Calculated properties

DFT (PBE) gives the (100) facet of rhodium dioxide (RhO2) (space group P42/mnm, #136) (6.7 Å thick film) a WF of 6.38 eV.
MACE-MPA-0 (machine-learned potential) gives TiMoN (space group Imma, #74) a lowest ω_opt(Γ) (< 0 if imaginary) of 120.2 cm-1.